First-principles data

Within HSE03, the (101) face of Pt₅WZn₄ in P4/mmm (film 5.5 angstroms in thickness) (remark: doubtful: it includes the strain energy of another functional's geometry) is found to have a surface energy γ of 1.68 J/m².

Within HSE06, the (112̄0) face of LaO₂Y in R3̄m (film 13.4 angstroms in thickness) (remark: doubtful: it includes the strain energy of another functional's geometry) is found to have a surface energy γ of 0.83 J/m².

Within r2SCAN, the (001) face of NaO₄S in P1̄ (film 5.8 angstroms in thickness) is found to have a surface energy γ of 0.27 J/m².

Within LDA, the (001) face of AsPRh in P2₁/c (film 8.2 angstroms in thickness) (remark: doubtful: it includes the strain energy of another functional's geometry) is found to have a surface energy γ of 1.50 J/m².